Calculated properties

DFT (PBEsol) run on CaMgPd (100) [Pnma], 14.5 Å thin film finished: workfunction = 3.8 eV